DFT results

compound & system & theory & remark & isotropic ⁷³Ge hyperfine coupling a [MHz] & axial ⁷³Ge hyperfine coupling b (A∥ = a + 2b) [MHz] \\
\hline
diamond-cubic germanium & substitutional Ru (Ru_Ge), at the measured lattice, charge -1, spin 1/2, about C3v symmetry, nucleus: Ge with 4 Ge at 2.44 to 2.45 Å, 7.94 Å from the atom with the most spin, mean of 3 alike & r²SCAN on HSE06 geometries & sensitive to the k-mesh; rough, as it's sensitive to the k-mesh; the isotropic part lacks core polarization & -14.2 & -0.39 \\
zinc-blende SiGe & Fe substituting for Si (Fe_Si), an ordered alloy, charge -2, spin 2, about Td symmetry, nucleus: Ge with 4 Si at 2.40 Å, 9.09 Å from the atom with the most spin, mean of 12 alike & PBEsol on HSE06 geometries & a mean over unlike nuclei or directions; the isotropic part lacks core polarization & 0.06 & -0.02 \\